Calculated properties

| Compound | Symmetry | Case | Theory | Remark | Result |
|---|---|---|---|---|---|
| AlN | - | Si–O complex (Si_Al–O_N), charge -1, spin 1/2, about Cs symmetry, nucleus: N with 4 Al at 1.88 to 1.90 Å, 3.62 Å from the atom with the most spin, mean of 2 alike | DD-PBE0 on HSE06 geometries | - | isotropic hyperfine parameter A_iso of ¹⁴N 17.8 MHz; axial part b of the ¹⁴N hyperfine interaction (A∥ = a_iso + 2b) 1.23 MHz; C_Q(¹⁴N) -0.20 MHz; net unpaired spin inside the atomic Voronoi polyhedron 0.033 electrons |
| amorphous Ga-Zn mixed oxide with a molar Ga-to-Zn ratio of 1:2 | - | Ga atom (with a share of the trapped electrons; neighbours O at 1.83, 1.85 and 1.88 Å; nearest metal Zn at 2.70 Å; 1.62 Å from the defect) at an O vacancy (charge 0; the missing O was bonded to 1 Ga and 2 Zn; nearest metals Zn at 1.6 Å, Zn at 1.6 Å, Ga at 1.6 Å, Zn at 3.3 Å and Zn at 3.4 Å) | LAK ΔSCF on r2SCAN geometries | not checked against measurements; a learned potential made the glass | ΔE_B(Ga 2p) with respect to the pristine-film Ga average -0.59 eV |
| ScF3(100) at its sixfold site | - | reaction Sc* + 3 F* + PMe3(g) → Sc vacancy + ScF3(PMe3)(g) at a top Sc atom (originally bonded to 6 F), 1.62 nm² cell | r2SCAN+rVV10 | not checked against measurements; includes a rearrangement of the surface; the vacancy's form may be peculiar to r2SCAN+rVV10 | overall reaction energy, normalised to the number of atoms removed 3.20 eV |
| amorphous Ga-Zn mixed oxide with a molar Ga-to-Zn ratio of 5:1 | - | O atom (neighbours Ga at 1.92 Å (which has 5 O), Ga at 1.96 Å (5 O), Zn at 1.96 Å (4 O), Zn at 2.18 Å (4 O); 2.53 Å from the defect) at interstitial H (charge -1; as H on metal; nearest metals Zn at 1.7 Å, Ga at 1.7 Å, Zn at 2.8 Å, Ga at 3.1 Å and Ga at 3.1 Å) | HSE06 ΔSCF on r2SCAN geometries | not checked against measurements; a learned potential made the glass; usually not the lowest form at this charge; without the cell's charged background, about 0.2 eV higher per unit of positive charge | ΔE_B(O 1s) with respect to the pristine-film O average -0.90 eV |
| amorphous Ga-Zn mixed oxide with a molar Ga-to-Zn ratio of 1:1 | - | O atom (bonded to 1 Ga and 3 Zn at 1.81 to 2.28 Å), defect-free, quenched sample 6 | HSE06 on r2SCAN geometries | such values missed their lab check; a learned potential made the glass; the sign means little, as η is near 1 | ¹⁷O C_Q -4.41 MHz |
| α-Al2O3 | R-3c | Ca on Al's site, charge +2, spin 3/2, about C3 symmetry, nucleus: O with 3 Al at 1.87 to 1.95 Å, 1 O at 2.14 Å and 1 Ca at 2.16 Å, 2.14 Å from the atom with the most spin, mean of 3 alike | DFT-HSE06 | the ground state is unsure | smallest-magnitude principal value of the ¹⁷O hyperfine tensor 3.29 MHz; ¹⁷O principal hyperfine coupling constant (middle by magnitude) 3.35 MHz; ¹⁷O principal hyperfine coupling constant (largest in magnitude) -70.8 MHz; A_iso^core(¹⁷O) 20.6 MHz |
| amorphous In-Ga-Zn oxide (In:Ga:Zn = 1:4:1) | - | O atom (bonded to 3 Ga; 3.80 Å from the defect) at an O vacancy holding two H (charge +2; as one H on metal and a hydroxyl; the missing O was bonded to 2 Ga and 1 Zn; nearest metals Ga at 1.8 Å, Ga at 1.9 Å, Zn at 2.6 Å, Ga at 2.9 Å and Ga at 3.7 Å) | HSE06 on r2SCAN geometries | such values missed their lab check; a learned potential made the glass | ¹⁷O C_Q 6.00 MHz |
| cubic BAs | No. 216 | cleavage along the (110) plane, cut between atomic planes 1.69 Å apart, with B and As outermost on both sides | DFT-r2SCAN | on a k-mesh that may miss the band edges | calculated band-gap energy at an unrelaxed cleavage opening of 0.15 Å 1.31 eV; calculated band-gap energy at an unrelaxed cleavage opening of 0.3 Å 1.24 eV; calculated band-gap energy at an unrelaxed cleavage opening of 0.45 Å 1.15 eV; calculated band-gap energy at an unrelaxed cleavage opening of 0.6 Å 0.99 eV; calculated band-gap energy at an unrelaxed cleavage opening of 0.8 Å 0.68 eV; calculated band-gap energy at an unrelaxed cleavage opening of 1.05 Å 0.31 eV |
| amorphous Nb2O5 network | - | reaction Nb-O + HF → Nb-F + H-O of one molecule with one Nb-O bond, at one 1.88 Å bond picked for a low product, with the attacked Nb bonded to 5 O, and the leaving O to 2 Nb at an angle of 99° to the bond | r2SCAN+rVV10 | this method missed its lab check on reaction energies; a learned potential made the glass; other bonds change too; the search is unsure in glasses with a metal; the molecule splits at another bond first; the attacked bond doesn't fully break | reaction Gibbs energy at 25 °C and 1 bar partial pressure of each gas -1.17 eV; reaction Gibbs energy at 400 °C and 1 bar partial pressure of each gas -0.57 eV; reaction Gibbs energy at 900 °C and 1 bar partial pressure of each gas 0.22 eV |
| amorphous In-Zn mixed oxide with a molar In-to-Zn ratio of 2:1 | - | Zn atom (bonded to 4 O; 2.48 Å from the defect) at interstitial H (charge +1; as a hydroxyl; nearest metals Zn at 2.5 Å, In at 2.6 Å, In at 2.6 Å, Zn at 2.7 Å and In at 2.8 Å) | DFT-r2SCAN | not checked against measurements; a learned potential made the glass; without the cell's charged background, about 0.2 eV higher per unit of positive charge; with the core hole its sign may differ | initial-state Zn 1s binding energy relative to the average for zinc in the defect-free film 0.06 eV; Zn 1s binding energy shift without final-state effects, relative to the same atom in the absence of the defect 0.12 eV |
| amorphous InGaZnO4 (cooled at 270 K/ps) | - | O atom (neighbours Ga at 1.86 Å (which has 4 O), Zn at 2.06 Å (5 O), In at 2.22 Å (6 O)), defect-free, quenched sample 7, 1 eV broadening, energy scale calibrated to ZnO's measured peak | r2SCAN with a full core hole | not checked against measurements; a learned potential made the glass | O K-edge absorption cross section at the 1st of 3 peaks 1.23 Mb; cross section at the 2nd of 3 maxima in the O K-edge NEXAFS 0.84 Mb; O K-edge NEXAFS cross section at the 3rd of 3 maxima 0.36 Mb |
| wurtzite GaN with Sr on 8.33% of the cation sites and Hf on 8.33% of the cation sites | - | stress-free, one quasi-random Ga40Sr4Hf4N48 cell | DFT-PBEsol | not checked against measurements | a-axis lattice constant 3.280 Å; unit-cell parameter c 5.262 Å |
| cubic In3AlAs4 | No. 215 | Al-site Pd (Pd_Al), an ordered alloy | r2SCAN+rVV10 with HSE06 band edges | - | minimum stable charge state -1 e |
| gas-phase dissociative ionization e⁻ + MoCl2(PMe3) → MoCl(PMe3) + Cl⁺ + 2 e⁻ | - | - | CCSD(T)//ωB97X-D3(BJ) | not checked against measurements | thermochemical reaction threshold ΔE(0 K) 16.90 eV |
| a Si dangling bond (backed by three Si) near the interface of HfO2 on Si(001) | - | 0.7 Å into the Si from interface 2, the lower (001) face of Si against HfO2, total charge 0, reaction: Si• + H2O → Si-OH + H | r2SCAN+rVV10 | one path at one site in one model; the bonds that change differ from those named; the released atom ends up bonded, not free; only one step of a longer route, starting from an intermediate; not checked against measurements | reverse barrier 1.66 eV |
| Si3H8 adsorbed on Si-terminated CoSi2(111) precovered with 1.3 iPr-amd per nm² | - | 1.49 nm² cell, iPr-amd: N,N'-diisopropylacetamidinate | rev-vdW-DF2 | - | maximum Si-H bond length within the adsorbate 1.50 Å; intramolecular Si–Si bond length of the adsorbed species 2.35 Å |
| reaction Mo(PhEt)2* → Mo(cyclo[C(CHCH3)CHCHCHCHCH])(PhEt)* + H* on Mo(321) | - | PhEt: ethylbenzene | harmonic transition-state theory on optB88-vdW//rev-vdW-DF2 | the same calculation in rev-vdW-DF2 missed its lab check on barriers; an adsorbate's ring lies on the surface, and has nearly left its metal | 200 °C forward rate constant, log10(k/s⁻¹) 8.4; 300 °C forward rate constant, log10(k/s⁻¹) 9.1; 400 °C forward rate constant, log10(k/s⁻¹) 9.6 |
| tetragonal HfSiO4 | No. 141 | Hf-site La (La_Hf), charge 0, spin 1/2, about C1 symmetry | DD-PBE0 on HSE06 geometries | the defect's images may have set the spin's place | total spin population on the Hf atoms -0.02 electrons; total spin population on the La atoms 0.00 electrons; total spin population on the O atoms 1.03 electrons; total spin population on the Si atoms -0.01 electrons |
| galena (PbS) | - | Pb-site Ir (Ir_Pb) | DD-RSH-CAM | - | shortest Ir–S separation, defect charge +1 2.41 Å; off-centre displacement of the Ir atom at charge +1 0.01 Å |
| CdTe | - | interstitial Cu atom (Cu_i), in the growth that favours it most, with chemical potentials relative to the elements of 0 eV for Cu | r2SCAN+rVV10 with HSE06 band edges | a lower state may be missing; not checked against measurements | defect formation energy at the valence band maximum (q = +1) 0.20 eV; energy of defect formation with the Fermi level at the gap centre 0.98 eV |
| Re-substituted β-Ga2O3 (C2/m, Re on Ga sites, Re/(Re+Ga) = 4.17 at.%, 1.6×10²¹ cm⁻³) | - | periodic array of neutral dopants, site beside 6 O, at the undoped r2SCAN lattice, site symmetry m, no spin-orbit coupling | LAK on r2SCAN geometries | not checked against measurements; dopant states pin the Fermi level, so the carrier count is an estimate | total spin moment per impurity 2.19 μB; magnetisation projected onto the Re atom 1.85 μB; spin magnetic moment on the atoms coordinating Re 0.15 μB |
| Al2O3/As-terminated In0.5Ga0.5As(001) | - | O vacancy (charge 0; 2.8 Å into the amorphous Al2O3 from the interface; nearest its centre are Al at 1.2 Å, Al at 1.8 Å and Al at 2.2 Å) in a stack | PBEsol on HSE06 geometries | atoms' shifts narrowly missed their lab check; one small model of the interface; the alloy is an ordered stand-in | defect-induced ΔE_B(O 1s) (initial state, one atom 2.7 Å from the defect center, lower of 2 distinct values there) -0.23 eV; initial-state contribution to the defect-induced O 1s binding-energy shift ΔE_B of an individual atom 2.7 Å from the defect center (algebraically higher of 2 distinct shifts at that distance) 0.10 eV; initial-state shift in the 1s binding energy of one oxygen atom caused by the defect centered 2.8 Å away 0.10 eV; defect-induced ΔE_B(O 1s) (initial state, one atom 2.9 Å from the defect center, lower of 2 distinct values there) -0.20 eV; initial-state contribution to the defect-induced O 1s binding-energy shift ΔE_B of an individual atom 2.9 Å from the defect center (algebraically higher of 2 distinct shifts at that distance) 0.27 eV; initial-state shift in the 2p binding energy of one aluminum atom caused by the defect centered 3.2 Å away 0.04 eV |
| bare WC(0001), ending in W | - | ordered monolayer of the amine C12H27N (R-NH2 → RNH2*, R = dodecyl), 4.55 molecules per nm², 1 per cell | rev-vdW-DF2 | not checked against measurements | energy of reaction per attached molecule starting from the unfunctionalised substrate and the gas (negative if downhill) -2.07 eV; area-normalised energy of reaction between the uncoated substrate and the vapour (negative when exothermic) -9.4 eV/nm²; surface work function prior to functionalisation 5.15 eV |
| wurtzite BeO | No. 186 | S–vacancy pair moving on the O sublattice, path: the lowest for long-range travel within one plane, charge +2 | DFT-r2SCAN | a rival form or path lies close; not checked against measurements | migration energy E_m at ΔV/V_0 = -1.5% (hydrostatic) 2.584 eV; migration energy E_m at ΔV/V_0 = +1.5% (hydrostatic) 2.537 eV; diffusion barrier at -2% equibiaxial strain in the (001) plane 2.471 eV; diffusion barrier at +2% equibiaxial strain in the (001) plane 2.634 eV; migration energy at -1% strain under uniaxial stress along [100], most favorable orientation 2.460 eV; migration energy at +1% strain under uniaxial stress along [100], most favorable orientation 2.521 eV |
| clean RuO2(110) | - | ordered monolayer of the carboxylic acid C19H38O2 (R-COOH → RCOO* + H*, R = octadecyl, H* on a surface anion), 3.4 molecules per nm², 2 per cell | rev-vdW-DF2 | not checked against measurements; r2SCAN+rVV10's magnetism here may be an artefact | surface work function prior to functionalisation 5.68 eV |
| TiI on Al(CH3)-covered, Al-terminated Al3Ti(110) (Al(CH3) coverage 5.7 nm⁻²) | - | 1.4 nm² cell | rev-vdW-DF2 | the layer rearranges into a lower form than its reference; the search may have missed a lower arrangement of the layer | shortest Ti–Al bond length between adsorbate and surface 2.73 Å; shortest Ti_ads–Ti_surf distance 2.78 Å; shortest I–Al bond length between adsorbate and surface 3.03 Å; internal Ti-I bond length of the adsorbate 2.88 Å |
| amorphous In-Ga mixed oxide with a molar In-to-Ga ratio of 1:5 | - | H atom (of a hydroxyl; nearest O at 0.983 and 1.76 Å; its O has Ga at 1.83 Å (which has 4 O)) at interstitial H (charge -1; as a hydroxyl; nearest metals Ga at 2.3 Å, Ga at 2.5 Å, Ga at 2.6 Å, Ga at 2.7 Å and Ga at 2.7 Å) | HSE06 on r2SCAN geometries | such values missed their lab check, which had only other elements; a learned potential made the glass; metals trap two of the electrons, and in HSE06 such forms are almost never as stable as charge +1; includes a lasting rearrangement of the glass | ²H quadrupole coupling constant C_Q 0.231 MHz; quadrupolar asymmetry parameter η_Q 0.05 |
| cubic diamond (C) | - | O–Be complex (O_C–Be_C), net spin 0 μB at charge 0 and 1 μB at charge -1 | HISS | such values missed their lab check | reorganization energy in charge state 0, from the optimized geometry of charge state -1 0.81 eV; Huang–Rhys factor S for relaxation in charge state 0 from the geometry of charge state -1 11; effective vibrational energy ħΩ of the charge 0 state along the 0/-1 configuration coordinate 73 meV; reorganization energy in charge state -1, from the optimized geometry of charge state 0 1.80 eV; Huang–Rhys factor S for relaxation in charge state -1 from the geometry of charge state 0 21; effective vibrational energy ħΩ of the charge -1 state along the 0/-1 configuration coordinate 85 meV |
| the gas-phase protolysis WH(NH2)Cp2 + NH3 → W(NH2)2Cp2 + H2 | - | - | ωB97X-D3(BJ) | - | W–N internuclear separation for the new bond in the first-listed product 2.07 Å; MBO of the newly formed W–N bond in product 1 1.03; Hirshfeld atomic charge of tungsten in product 1 0.41 e; r(H-H) for the newly formed bond in product 2 0.76 Å; Mayer bond order of the new H-H bond in the second product 1.00 |
| Sb diffusion in bulk Rh | - | - | DFT-r2SCAN | this method missed its lab check | migration energy of the substitutional antimony–rhodium vacancy complex 1.96 eV |
| reaction of SiBr2Cl2 with HCl to form SiBrCl3 and HBr in the gas phase | - | - | PW6B95-D3(BJ)//ωB97X-D3(BJ) | - | H(products) − H(reactants) at 298 K -5.9 kJ mol⁻¹ |
| amorphous In-Zn mixed oxide with a molar In-to-Zn ratio of 1:3 | - | O atom (bonded to 2 In and 2 Zn; 2.93 Å from the defect) at an O vacancy holding two H (charge 0; as two H on metals; the missing O was bonded to 1 In and 3 Zn; nearest metals In at 2.0 Å, Zn at 2.1 Å, Zn at 2.1 Å, Zn at 2.3 Å and In at 3.3 Å) | DFT-r2SCAN | not checked against measurements; a learned potential made the glass; with the core hole its sign may differ | initial-state O 1s binding energy relative to the average for oxygen in the defect-free film 0.45 eV; O 1s binding energy shift without final-state effects, relative to the same atom in the absence of the defect -0.08 eV |